Computed values

* NaZnSH [R-3m], on the lattice of NaZnSeH: r2SCAN meta-GGA mean nearest-neighbor separation 2.107 angstrom, avg. NN distance at the S site (3 neighbors) 2.437 angstrom
* InAl2P2Sb [Imm2], on the lattice of InAl2P2As: r2SCAN meta-GGA computed minimum direct energy gap 0.385 eV
* monoclinic Ca2InSbO6 [No. 12], +1.6% biaxial strain in the (100) plane, other dimensions held: MACE-MPA-0 (machine-learned potential) E_strained − E_unstrained 6.820 meV per atom, mean biaxial stress (tension positive) 5.009 GPa
* tetragonal MgNiO2 [No. 123]: LDA+SOC computed VBM–CBM gap 0.00 eV
* tetragonal AgZnVS4 [No. 82]: HSE06 hybrid DFT computed VBM–CBM gap 1.11 eV
* tetragonal NbS2 [No. 136], at 2.5 GPa: DFT (PBEsol) density of electronic states g(E) within roughly 0.2 eV on either side of the Fermi level 0.519 states/eV per atom
* FeB-type HfSi: r2SCAN+SOC enthalpy of formation -0.86 eV/atom [experiment: formation enthalpy = -142 kJ/mol, or -0.737 eV/atom (298 K)]
* rhombohedral HgZn3SeTe3 [No. 160]: N12 (remark: without LO-TO splitting) top zone-centre optical mode 218 cm-1
* orthorhombic Mg3Rh2Au [No. 65]: r2SCAN meta-GGA electron-phonon mass enhancement parameter λ 0.106, conduction-electron mean free path at 300 K 36.60 nm
* monoclinic Ga2SeTe2 [No. 8]: r2SCAN meta-GGA lattice parameter along the a axis 7.270 angstrom, cell parameter along the b axis 12.22 angstrom, cell length c 4.146 angstrom, crystallographic density D_x 5.199 g/cm3, mean nearest-neighbor separation 2.473 angstrom, average distance between Te and its 3 nearest neighbours 2.664 angstrom
* orthorhombic Sc6Ni2PdZn3 [No. 65]: r2SCAN meta-GGA bulk modulus B 97 GPa
* monoclinic Ba2CdB2O6 [No. 12], +3% uniaxial strain along [010]: r2SCAN meta-GGA maximum distance from Ba to its first-shell neighbors 2.922 angstrom, average lateral strain -1.089 %